First-principles data

Q: What does hybrid DFT (HSE06) give for Nb3C2P in P63/mmc, No. 194 (remark: without LO-TO splitting)?
A: The top optical phonon is 661 cm-1.

Q: What does hybrid DFT (HSE06) give for Y4MgAg in P4/mmm, No. 123?
A: The density of states within about 0.2 eV of the Fermi level is 1.198 states/eV per atom.

Task: estimate the DFT (r2SCAN) result for PtNiB2 in Pmn21 (on the lattice of CoNiB2).
Answer: phonon-limited resistivity at 300 K 21 μΩ cm

Task: estimate the WC result for RbCs2TeH in P4/mmm, No. 123.
Answer: theoretical smallest direct gap 2.106 eV

Task: estimate the DFT (LDA) result for ordered Hf0.5Zr1.5In in P-3m1, No. 164.
Answer: volume 21 Å³/atom

Q: What does hybrid DFT (HSE06) give for MgLiCuZn in F-43m, No. 216?
A: The lowest optical phonon at the zone centre (negative if imaginary) is 90.80 cm⁻¹.

Task: estimate the r²SCAN+rVV10 result for h-BN in P63/mmc, No. 194 (+3% shear strain between [0001] and [1-100]).
Answer: energy relative to the unstrained cell 0.150 meV/atom and shear stress 0.181 GPa

Task: estimate the DFT-PBEsol result for LuSeF in P63/mmc, No. 194.
Answer: volume 17 Å³/atom